Computed values

Task: estimate the DFT (PBE) result for a sheet of WSTe (remark: without LO-TO splitting).
Answer: top optical phonon 383 cm⁻¹

Task: estimate the PBEsol+D3(BJ) result for AgAlSSe [No. 9] (+1.5% biaxial strain in the (010) plane).
Answer: computed band gap 1.5 eV